Simulation summary

zinc-blende AlAs (F-43m), interstitial Si by HSE06 (remark: a lower state may be missing; a charge may not be stable; the guest may have taken a host atom's site; a further charge may be stable; this method missed its lab check) => highest stable defect charge state 4 e, lowest thermodynamically stable charge state -2 e
GeSi3 (No. 115), Si-site Sb, ordered alloy, host site 2g (neighbors: 2 × Si, 2 × Ge, ⟨d⟩ = 2.38 Å) by DD-RSH-CAM (remark: a further charge may be stable; this method missed its lab check) => highest stable defect charge state 1 e, lowest thermodynamically stable charge state 0.00 e
AlSb (F-43m), interstitial Fe by HSE06 (remark: a lower state may be missing; this method missed its lab check) => highest stable defect charge state 1 e
cubic BAs (No. 216), As-site Si by r²SCAN with HSE06 band edges (remark: this method missed its lab check) => highest stable defect charge state 0.00 e, lowest thermodynamically stable charge state -1 e
2H-WS2 (No. 194), W-site Mg by r²SCAN+rVV10 with HSE06 band edges => highest stable defect charge state 0.00 e, lowest thermodynamically stable charge state -2 e
BN (F-43m), interstitial Cl by r²SCAN with HSE06 band edges (remark: a lower state may be missing; a further charge may be stable) => highest stable defect charge state 1 e, lowest thermodynamically stable charge state -1 e
t-Te, Si interstitial by HSE06 (remark: a lower state may be missing; a charge may not be stable; a further charge may be stable; this method missed its lab check) => highest stable defect charge state 2 e, lowest thermodynamically stable charge state -2 e
C (No. 227), substitutional Cu dopant by DD-RSH-CAM (remark: a charge may not be stable; this method missed its lab check) => highest stable defect charge state 2 e
ZrHfO4 (No. 4), Hf-site Ti, alloy with an ordered atomic arrangement by HSE06 (remark: the carriers may be the host's own; a charge may not be stable; this method missed its lab check) => highest stable defect charge state 2 e
wurtzite AlN (P63mc), interstitial W by DD-RSH-CAM (remark: a lower state may be missing; a further charge may be stable; a charge may not be stable; this method missed its lab check) => highest stable defect charge state 6 e
zinc-blende AlP, Ni interstitial by r²SCAN with HSE06 band edges (remark: a lower state may be missing; a further charge may be stable; a charge may not be stable) => highest stable defect charge state 2 e
GaAl7N8 (Cm), Pt on Al's site, an ordered alloy, on the 2a site with 4 N neighbours at a mean 1.90 Å by DD-RSH-CAM (remark: a charge may not be stable) => highest stable defect charge state 3 e
wurtzite InN (P63mc), interstitial C by DD-RSH-CAM (remark: a further charge may be stable; a lower state may be missing; this method missed its lab check) => highest stable defect charge state 4 e, lowest thermodynamically stable charge state 0.00 e
hexagonal La2O3, La-site Sn by r²SCAN with HSE06 band edges (remark: this method missed its lab check) => highest stable defect charge state 1 e, lowest thermodynamically stable charge state -1 e
Al on W's site in free-standing monolayer 2H-WSe2 by dielectric-dependent range-separated hybrid r²SCAN => most positive thermodynamically stable charge 1 e, minimum stable charge state -2 e
cubic Sc2O3, Sc-site Mo, 8a site, CN = 6 (O), d_avg = 2.12 Å by HSE06 => highest stable defect charge state 3 e, lowest thermodynamically stable charge state -1 e
ZrSiO4 (I41/amd), Au on Si's site by HSE06 => highest stable defect charge state 1 e, lowest thermodynamically stable charge state -3 e
sinoite (Si2ON2), Si-site Re by HSE06 => highest stable defect charge state 2 e
beta-Si3N4 (No. 176), N-site S, Wyckoff position 2c, coordinated by 3 Si at an average distance of 1.73 Å by HSE06 (remark: this method missed its lab check) => highest stable defect charge state 1 e, lowest thermodynamically stable charge state -1 e
rhombohedral Sb2Te3, Sb-site Sn by HSE06 (remark: this method missed its lab check) => highest stable defect charge state 0.00 e, lowest thermodynamically stable charge state -1 e
4H-SiC, C-site Zn, at the 2b Wyckoff position with 4 Si nearest neighbours, average distance 1.88 Å by r²SCAN with HSE06 band edges (remark: a further charge may be stable; a charge may not be stable) => highest stable defect charge state 4 e, lowest thermodynamically stable charge state -2 e
rutile (TiO2), Ti-site Ni by r²SCAN with HSE06 band edges (remark: a further charge may be stable; this method missed its lab check) => highest stable defect charge state 0.00 e, lowest thermodynamically stable charge state -2 e
anosovite-type Ta3N5, Li interstitial by DD-RSH-CAM (remark: a lower state may be missing; this method missed its lab check) => highest stable defect charge state 1 e, lowest thermodynamically stable charge state 0.00 e
zinc-blende ZnSe (F-43m), Al on Zn's site by DD-RSH-CAM (remark: this method missed its lab check) => highest stable defect charge state 1 e, lowest thermodynamically stable charge state 0.00 e
GeAsSe (Pnna), Br on Se's site by r²SCAN+rVV10 with HSE06 band edges (remark: a further charge may be stable; this method missed its lab check) => highest stable defect charge state 1 e, lowest thermodynamically stable charge state -1 e
monoclinic ZrO2 (No. 14), Zr-site Pd by HSE06 (remark: a further charge may be stable) => highest stable defect charge state 0.00 e, lowest thermodynamically stable charge state -4 e
ferroelectric TaLiO3 (No. 161), C interstitial by DD-RSH-CAM (remark: a lower state may be missing; this method missed its lab check) => highest stable defect charge state 4 e, lowest thermodynamically stable charge state -2 e
InAs, In-site Sr by DD-RSH-CAM (remark: a charge may not be stable; this method missed its lab check) => highest stable defect charge state 1 e
yttrium aluminum garnet (Al5Y3O12), O-site P by DD-RSH-CAM (remark: a further charge may be stable; this method missed its lab check) => highest stable defect charge state 5 e, lowest thermodynamically stable charge state -1 e
trigonal NbLiO3, Nb-site In by HSE06 (remark: the carriers may be the host's own; a charge may not be stable; a further charge may be stable) => highest stable defect charge state 4 e
zinc-blende GeSi, Na interstitial by r²SCAN with HSE06 band edges (remark: a lower state may be missing) => highest stable defect charge state 1 e, lowest thermodynamically stable charge state 0.00 e
rutile SnO2 (P42/mnm), P on Sn's site by HSE06 (remark: a further charge may be stable; this method missed its lab check) => highest stable defect charge state 1 e, lowest thermodynamically stable charge state 0.00 e